Calculations on Ba2SrCdFe2O6 (C2/m) with SevenNet-l3i5 (machine-learned potential) yield a B0 of 78 GPa. With DFT (LDA), we obtain for As_Si in nickel disilicide (Immm) (under +2% of biaxial strain in the (110) plane, 1 in 16) a D(E) averaged from about 0.4 eV below to about 0.4 eV above EF of 0.294 states/eV per atom. With MACE-MPA-0 (machine-learned potential), we obtain for Ta_Sc^{×} in wolframite-type scandium tantalate (24-atom cell, from the pure elements) a ΔEf of 3.48 eV. With DFT (PBEsol), we obtain for a (100) slab of monoclinic sodium azide (8.9 Å film) an electron affinity (EA) of 1.49 eV. Calculations on the (110) surface of Heusler ScCu2In (Fm-3m) (6.7 Å film) with DFT (PBE) (remark: doubtful: it includes the strain energy of another functional's geometry) yield a surface energy per unit area of 1.26 J m⁻². With DFT (PBE), we obtain for TaTiSi2 (Cmmm) a lattice parameter a of 3.574 Å, a unit-cell parameter b of 4.574 Å, a c-axis lattice parameter of 7.540 Å, a mass density of 7.679 g/cm^3, an avg. NN distance rNN of 2.581 Å and a minimum nearest-neighbour distance of 2.564 Å. Calculations on a (010) slab of orthorhombic zinc monoantimonide (Pbca) (7.7 Å film) with PBE0@PBE yield a computed electronic band gap of 1.62 eV. Experiment gives bulk ZnSb (orthorhombic, Pbca) a band gap of 0.56 eV (0 K). Calculations on ordered Sc0.5Al0.5N (P4/mmm) with DFT (PBE) yield a computed electronic band gap of 0.75 eV. Calculations on S_P (next to 3 Al and 1 In) in CuPt-type In0.5Al0.5P (1 in 14) with optB86b-vdW (remark: doubtful: it includes the strain energy of another functional's geometry) yield a substitutional energy of 0.27 eV. With DFT (LDA), we obtain for In4NPAs2 (P1) (remark: doubtful: the average over energy may be far from the value at the Fermi level itself, and can even change the other way) a D(E) averaged from about 0.4 eV below to about 0.4 eV above EF of 0.109 states/eV per atom. With DFT (LDA), we obtain for a (0001) slab of phenacite-type germanium nitride (6.2 Å film) a computed smallest direct gap of 1.103 eV. Calculations on a (001) slab of pyrite-type platinum diphosphide (Pa-3) (11.4 Å film) with DFT (PBE) (remark: doubtful: it includes the strain energy of another functional's geometry) yield a surface energy per unit area of 1.43 J m⁻². With DFT (PBE), we obtain for N_O (site 3 of 3) in ordered Sn0.75Ge0.25O2 (Immm) (1 in 16) (remark: doubtful: it includes the strain energy of another functional's geometry) a substitutional energy of 4.08 eV. Calculations on CsRbS3 (Cmc21) with DFT (r2SCAN) yield a mean atomic volume of 32.7 Å3/atom. With DFT (PBE), we obtain for the (010) surface of alpha-V2O5 (Pmmn) (5.8 Å film) a computed electronic band gap of 1.55 eV. When bulk V2O5 (Pmmn) is measured, the band gap is 2.1 eV. With DFT (PBEsol), we obtain for trigonal Te (P3221) a lattice parameter a of 4.314 Å, a c-axis lattice parameter of 5.962 Å, a mass density of 6.617 g/cm^3, an avg. NN distance rNN of 2.911 Å and a minimum nearest-neighbour distance of 2.911 Å. As measured, Te (P3221) has a = 4.457, c = 5.926 Å (α (γSe type), 298 K) and a density of 6.24 g/cm³ (hexagonal-rhombohedral, 293 K). Calculations on a (010) slab of titanium monosilicide (Cmmm) (6.2 Å film) with PBE+rVV10L (remark: doubtful: it includes the strain energy of another functional's geometry) yield a surface energy per unit area of 1.35 J m⁻². Calculations on the (010) surface of CdHgZnTe3 (Cm) (4.6 Å film) with DFT (PBE) yield an ionization potential (IP) of 5.28 eV. With DFT (r2SCAN), we obtain for a neutral Ni vacancy (next to 4 Ni) in Ni23B6 (Fm-3m) (29-atom cell, B-rich) (remark: doubtful: it includes the strain energy of another functional's geometry) a ΔEf of 0.87 eV. With DFT (PBE), we obtain for the (11-20) surface of LiNiOS (R3m) (6.1 Å film) a D(E) averaged from about 0.2 eV below to about 0.2 eV above EF of 0.639 states/eV per atom. With DFT (PBEsol), we obtain for Va_Si^{×} in ordered Sn0.2Si0.8C (I-4) (30-atom cell) a M_tot per cell of 2 μB and a largest single-site spin moment (m_max) of 0.312 μB. With SevenNet-l3i5+D3(BJ) (machine-learned potential), we obtain for a (010) slab of ordered CuIn0.5Al0.5O2 (C2/m) (4.5 Å film) a surface energy per unit area of 1.22 J m⁻². With MS2, we obtain for IrRh (Pmmm) a D(E) averaged from about 0.2 eV below to about 0.2 eV above EF of 1.079 states/eV per atom. With HSE06@PBE, we obtain for zinc-blende tin carbide a computed electronic band gap of 1.59 eV. With MACE-MPA-0 (machine-learned potential), we obtain for NbAu3 (Fm-3m) (remark: doubtful: the cell and its end members may not have kept one structure) an enthalpy of mixing ΔH_mix with respect to pure Im-3m niobium and Im-3m gold of -19.87 meV/atom. With DFT (PBE), we obtain for Ge_i^{×} in R8 germanium (R-3) (32-atom cell, from the pure elements) (remark: doubtful: it includes the strain energy of another functional's geometry) a ΔEf of 2.92 eV. Calculations on a neutral Cd-on-Na antisite in Na2Li4CdCl8 (I4/mmm) (30-atom cell) with DFT (PBE) (remark: doubtful: the moment doesn't fit the electron count, so bands are partly filled on this k-mesh) yield a M_tot per cell of 0.778 μB and a largest single-site spin moment (m_max) of 0.265 μB. Calculations on GeSc2SeTe3 (Imm2) with DFT (PBEsol) (remark: doubtful: the gap is so narrow that the bands may be crossed or inverted) yield a computed electronic band gap of 0.09 eV. With DFT (PBEsol), we obtain for InBAl2Sb2P2 (Pmm2) an energy of mixing ΔE_mix (reference states: InBAl2Sb4 and InBAl2P4, both in space group Pmm2) of 107.6 meV/atom. Calculations on TaNbAl6 (C2/m) with rev-vdW-DF2 yield a D(E) averaged from about 0.2 eV below to about 0.2 eV above EF of 0.139 states/eV per atom. With DFT (r2SCAN), we obtain for a (010) slab of beta-silver telluride (P2_1/c) (6.6 Å film) an ionization potential (IP) of 4.99 eV. Calculations on Sc_Zr (next to 2 Al, 3 Pb and 6 Zr) in Zr4AlPb (P-6m2) (1 in 24) with DFT (PBEsol) yield a substitutional energy of -0.16 eV.